Computed values

* Sr2Zn4GeSi3 (P-4m2, No. 115): HSEsol density of states within about 0.4 eV of the Fermi level 0.172 states/eV per atom
* A15 V3Ir: optB86b-vdW density of states within about 0.4 eV of the Fermi level 0.856 states/eV per atom
* rutile-type iridium oxide, iridium-site manganese, 1/8 substitution: TM density of states within about 0.4 eV of the Fermi level 0.455 states/eV per atom, spin polarisation near the Fermi level 2.26 %, net spin moment of the cell 2.084 μB, largest spin moment on one atom 2.514 μB
* Co2Pd3Ni3 (Cm, No. 8): vdW-DF2 density of states within about 0.4 eV of the Fermi level 1.325 states/eV per atom, spin polarisation near the Fermi level -61.42 %, largest spin moment on one atom 1.784 μB
* Ti3N (R-3c, No. 167), titanium-site vanadium, 1/24 substitution: HSE06 density of states within about 0.4 eV of the Fermi level 0.472 states/eV per atom
* Cr3WMo2C6 (P3m1, No. 156), neutral molybdenum vacancy defect (site 1 of 2), supercell size: 48 atoms: HSE06 density of states within about 0.4 eV of the Fermi level 0.214 states/eV per atom
* NpAl2 (Fd-3m, No. 227), neptunium-site zirconium, 1/8 substitution: SOGGA density of states within about 0.4 eV of the Fermi level 1.770 states/eV per atom, spin polarisation near the Fermi level 66.21 %, net spin moment of the cell 29.37 μB, largest spin moment on one atom 3.812 μB
* Cu6ZnGa (P-6m2), Si substituting for Ga, 1 in 6: HSE06 density of states within about 0.4 eV of the Fermi level 0.237 states/eV per atom
* CaRuGa2 (R-3m), Ir substituting for Ru, 1 in 8: r2SCAN density of states within about 0.4 eV of the Fermi level 0.434 states/eV per atom
* GdPdIn (P31m, No. 157), neutral palladium vacancy defect (9-fold site), supercell size: 27 atoms: r2SCAN density of states within about 0.4 eV of the Fermi level 0.588 states/eV per atom, spin polarisation near the Fermi level -1.25 %, net spin moment of the cell 67.62 μB, largest spin moment on one atom 7.228 μB
* Ti3Ir2Ge3 (P-62m, No. 189): HSE12s density of states within about 0.4 eV of the Fermi level 0.484 states/eV per atom
* CoCuO3 (R-3), neutral Co-on-Cu antisite, 40-atom cell: HSE06 density of states within about 0.4 eV of the Fermi level 0.002 states/eV per atom, net spin moment of the cell 14 μB, largest spin moment on one atom 1.022 μB
* IrNi7 (Fm-3m), Zn substituting for Ni (next to 2 Ir and 10 Ni), 1 in 28: HSE06 density of states within about 0.4 eV of the Fermi level 0.323 states/eV per atom, spin polarisation near the Fermi level -33.81 %, net spin moment of the cell 26.97 μB, largest spin moment on one atom 1.123 μB
* Ir4Si5 (P21/m, No. 11): MS-B86bl density of states within about 0.4 eV of the Fermi level 0.179 states/eV per atom
* Ta4InC2As (P-6m2, No. 187), neutral arsenic vacancy defect, supercell size: 32 atoms: HSEsol density of states within about 0.4 eV of the Fermi level 0.317 states/eV per atom
* Nb2Mo6C3N5 (P3m1, No. 156), molybdenum-site tungsten (site 2 of 6), x_W = 16.7%: HSE06 density of states within about 0.4 eV of the Fermi level 0.240 states/eV per atom